Calculated properties

Calculations on MoWP2O8F2 in P-1 with DFT-PBEsol (remark: doubtful: differences from other cells or methods may come from unequal k-meshes, smearings or other settings) yield a largest spin moment on one atom of 1.281 μB.

Calculations on CaScS2 in R-3m, No. 166 with TASK yield a density of states within about 0.4 eV of the Fermi level of 0.408 states/eV per atom.

Calculations on O substituting for B in AlB2-type YB2 in P6/mmm (1 in 16) with BEEF-vdW yield a substitution energy of -1.95 eV.

Calculations on a 2D sheet of silver tetrachloroaurate in C2/c, No. 15 (number of layers: 1) with optB88-vdW (remark: doubtful) yield a hole mass (harmonic mean over directions) of 2.683 m_e.